| Formula | Symmetry | Case | Functional | Remark | Result |
|---|---|---|---|---|---|
| anti-bixbyite Mg3P2 | - | (111) surface, terminated by 3 Mg over 3 Mg and 3 Mg, from the bulk band edges | DFT-HSE06 | - | electron affinity (EA) 2.4 eV |
| WCsCl6 | C2/c, #15 | (133) surface, terminated by 2 Cl (out of WCsCl6) over CsWCl4 (out of WCsCl6) and WCsCl6, from the bulk band edges | r2SCAN+U+rVV10 | - | electron affinity (EA) 5.5 eV |
| skutterudite Pt4BaGe12 | - | (100) surface, terminated by BaGe4 over 4 Ge and, on the other side, terminated by 4 Ge over 4 Pt | DFT-r2SCAN | - | mean E_surf 0.94 J/m²; average isotropic surface stress (positive = tensile) -0.5 N/m |
| MoCaBa2O6 | Fm-3m, #225 | (111) surface, terminated by half a plane of Ca over Ba | DFT-r2SCAN | - | surface formation energy 1.1 J/m² |
| MgHg4Te5 | I-4m2 | - | r2SCAN+rVV10 | - | shortest Mg–Te bond length 2.78 angstrom; shortest Hg–Te bond length 2.82 angstrom |
| Zr2YN3 | I4/mmm, #139 | (101) surface, terminated by half a plane of N over Zr, N and Y | DFT-r2SCAN | - | direction-averaged surface stress (tensile positive) -0.6 N/m |
| AlCoMn2 | F-43m, #216 | dilute Cu dopant | DFT-r2SCAN | it replaces Co; with a chemical potential of -0.51 eV for the replaced atom | ΔH_sol (elemental solute reference) -0.06 eV |
| Ca2Ge | Pnma | Na on Ca's site, site 4c at 0.02 0.25 0.18, in the growth that favours it most | r2SCAN with HSE06 band edges | - | formation energy in the 0 charge state with the Fermi level at the valence band maximum 0.48 eV; formation energy in the -1 charge state with the Fermi level at the valence band maximum 0.49 eV |